ordered Ta1.5Nb0.5Ru (space group Amm2) | r2SCAN+D3(BJ)-ATM+SOC | mixing enthalpy with respect to I4/mmm Ta2Ru and I4/mmm Nb2Ru: -0.357 meV per atom